LaNi2(111) grown on BeO(10-10) was studied in r²SCAN+rVV10 (remark: this method failed a lab check: work of separation), where its interfacial work of separation equals 1.46 J/m^2.
Within r²SCAN+rVV10, BaMoO3(100) grown on CuAl2(110) is found to have an interfacial work of separation of 2.20 J/m^2, a shortest distance across the interface of 1.83 Å and a CPD of -1.10 eV.
ScS(100) grown on Zr(10-10) was studied in r²SCAN+rVV10, where its interfacial work of separation equals 2.00 J/m^2, its shortest distance across the interface equals 2.49 Å and its CPD equals -1.15 eV.
Within r²SCAN+rVV10, cubic TaN(100) grown on hexagonal GaN(10-10) (remark: this method failed a lab check: work of separation) is found to have an interfacial work of separation of 2.36 J/m^2.
V(110) on La-ended La2SiO5(010) (X1 oxyorthosilicate structure) was studied in r²SCAN+rVV10 (remark: this method failed a lab check: a work of adhesion's change between two substrates), where its interfacial work of separation equals 1.96 J/m^2, its interfacial work of adhesion (bounded above by 2γ of the metal) equals 1.96 J/m^2 and its equilibrium contact angle equals 109 °.
Within r²SCAN+rVV10, P42/nmc Nb4O5(100) on F-43m BeS(110) (remark: this method failed a lab check: work of separation) is found to have an interfacial work of separation of 2.15 J/m^2.
Within r²SCAN+rVV10, baddeleyite-type HfO2(001) covered by V(110) (remark: this method failed a lab check: a work of adhesion's change between two substrates) is found to have an interfacial work of separation of 2.75 J/m^2, an interfacial work of adhesion (bounded above by 2γ of the metal) of 2.75 J/m^2 and an equilibrium contact angle of 93.3 °.
orthorhombic BaTiO3(010) grown on YScO3(001) was studied in r²SCAN+rVV10, where its interfacial work of separation equals 2.72 J/m^2, its shortest distance across the interface equals 2.05 Å and its interface dipole (ID) equals -0.232 eV.
K3Sb(0001) grown on CaCrO4(110) was studied in r²SCAN+rVV10, where its interfacial work of separation equals 0.772 J/m^2, its shortest distance across the interface equals 2.53 Å and its interface dipole (ID) equals -2.98 eV.
Within r²SCAN+rVV10, TiO2(110) [P4_2/mnm] grown on cubic SrZrO3(110), lattice match 2 is found to have an interfacial work of separation of 1.25 J/m^2, a shortest distance across the interface of 1.73 Å and an interface dipole (ID) of 1.16 eV.
Within r²SCAN+rVV10, ZnCr2O4(111) grown on MoSe2(0001) is found to have an interfacial work of separation of 0.281 J/m^2, a shortest distance across the interface of 2.74 Å and an interface dipole (ID) of 0.272 eV.
SrHCl(001) grown on PrOI(001) was studied in r²SCAN+rVV10, where its interfacial work of separation equals 0.332 J/m^2, its shortest distance across the interface equals 3.70 Å and its interface dipole (ID) equals 0.316 eV.
Pd20Te7(11-20) grown on Cu(100) was studied in r²SCAN+rVV10, where its interfacial work of separation equals 2.82 J/m^2, its shortest distance across the interface equals 2.51 Å and its CPD equals 0.294 eV.
Within r²SCAN+rVV10, LiF(100) grown on KN3(112) is found to have an interfacial work of separation of 0.348 J/m^2, a shortest distance across the interface of 2.14 Å and an interface dipole (ID) of 0.180 eV.
Within r²SCAN+rVV10, P63/mmc MoSe2(0001) on R-3m MgB9N(10-11), fit 2 is found to have an interfacial work of separation of 0.523 J/m^2, a shortest distance across the interface of 2.29 Å and an interface dipole (ID) of -0.328 eV.
Within r²SCAN+rVV10, NaBr(100) grown on ZnSe(110) is found to have an interfacial work of separation of 0.186 J/m^2, a shortest distance across the interface of 2.73 Å and an interface dipole (ID) of -0.709 eV.
Im-3m W(110) on C2/m TaAs2(20-1) was studied in r²SCAN+rVV10, where its interfacial work of separation equals 3.53 J/m^2, its shortest distance across the interface equals 2.45 Å and its CPD equals -0.211 eV.
Within r²SCAN+rVV10, fcc Co(110) grown on Ni(110), lattice match 3 is found to have an interfacial work of separation of 5.99 J/m^2, a shortest distance across the interface of 2.45 Å and a CPD of 0.322 eV.
Ti2N(111) covered by Mo(110) was studied in r²SCAN+rVV10, where its interfacial work of separation equals 3.74 J/m^2, its interfacial work of adhesion (bounded above by 2γ of the metal) equals 3.74 J/m^2, its equilibrium contact angle equals 83.8 ° and its interlayer distance at the interface equals 2.12 Å.
KCl(100) grown on La2O2S(01-11) was studied in r²SCAN+rVV10, where its interfacial work of separation equals 0.280 J/m^2, its shortest distance across the interface equals 2.73 Å and its interface dipole (ID) equals -0.510 eV.
Fm-3m Au(111) on Fd-3m Ge(111), fit 3 was studied in r²SCAN+rVV10 (remark: this method failed a lab check: work of separation), where its interfacial work of separation equals 2.12 J/m^2.
AlF3(01-12) grown on AlN(10-10) was studied in r²SCAN+rVV10, where its interfacial work of separation equals 1.38 J/m^2, its shortest distance across the interface equals 1.75 Å and its interface dipole (ID) equals 2.26 eV.
Within r²SCAN+rVV10, Co2FeAl(100) grown on Ba2SnO4(001) (remark: this method failed a lab check: work of separation) is found to have an interfacial work of separation of 1.40 J/m^2.
Ho2O3(100) grown on hexagonal GaN(11-20) was studied in r²SCAN+rVV10, where its interfacial work of separation equals 1.29 J/m^2, its shortest distance across the interface equals 1.82 Å and its interface dipole (ID) equals -0.0328 eV.